Calculated properties

* bare bixbyite In2O3(111), surface In atom (bonded to 4 O, and to 2 F of the adsorbate; 1.2 Å below the adsorbate-free surface's top heavy atom) beside reacted F2 (split into 2 × F (on In)), coverage 0.56 per nm²: HSE06 ΔSCF on r2SCAN+rVV10 geometries (remark: its lab check passed, but had no case like this; other products may be lower) In 3d5/2 relative binding energy (substrate line set to zero) 0.73 eV